Simulation summary

Task: estimate the HSE06 hybrid DFT result for the (001) surface of SnGe3 in Cmcm (8.3 Å film, hydrogen-capped).
Answer: ionization energy 4.7 eV

Q: What does DFT (PBEsol) give for CoH6KRb2 (110) in Fm-3m (5.9 Å thick)?
A: The ionization energy is 2.3 eV.

Task: estimate the HISS result for Cl6CsInV (11-20) in P312 (6.5 Å thick) (remark: not the ground state).
Answer: ionization energy 6.8 eV

Task: estimate the DFT (PBEsol) result for BaSe4TiZn (100) in P4/nbm (8.1 Å thick).
Answer: ionization energy 5.8 eV

Task: estimate the DFT-LDA result for tysonite-type bismuth(III) fluoride (0001) (7.2 Å thick).
Answer: ionization energy 8.8 eV

Q: What does r2SCAN meta-GGA give for the (001) surface of AgBO2 in C2/c (7.6 Å film)?
A: The ionization energy is 6.5 eV.

Q: What does rMS-RPBEl give for an isolated sheet of ordered Sb2S1.5Te1.5 in P2/m (2-layer)?
A: The ionization energy is 4.8 eV.

Task: estimate the HSE06 hybrid DFT result for lithium zinc orthogermanate (110) in Pmn21 (8.2 Å thick).
Answer: ionization energy 7.1 eV

Task: estimate the LAK result for an isolated sheet of BiSbSc2Te6 (remark: doubtful).
Answer: ionization energy 6.0 eV

Q: What does DFT-LDA give for the (001) surface of ScGa2AlO6 in C2/c (10.3 Å film)?
A: The ionization energy is 6.8 eV.

Task: estimate the r2SCAN+rVV10 result for AlAsIn2Sb2 (100) in I-4m2 (6.6 Å thick).
Answer: ionization energy 4.9 eV

Task: estimate the r2SCAN meta-GGA result for the (100) surface of SrO2 in Immm (10.5 Å film).
Answer: ionization energy 3.4 eV

Task: estimate the rev-vdW-DF2 result for an isolated sheet of AuGaTe2 in Ibam (number of layers: 1).
Answer: ionization energy 5.4 eV

Q: What does DFT-LDA give for an isolated sheet of SeSnTeZn in P63mc (2-layer) (remark: doubtful)?
A: The ionization energy is 6.2 eV.

Q: What does SOGGA give for CdCu2Se3SiTe (010) in Cm (4.1 Å thick)?
A: The ionization energy is 5.3 eV.

Task: estimate the DFT (PBEsol) result for In2Se5 (100) in I4/m (10.9 Å thick).
Answer: ionization energy 5.9 eV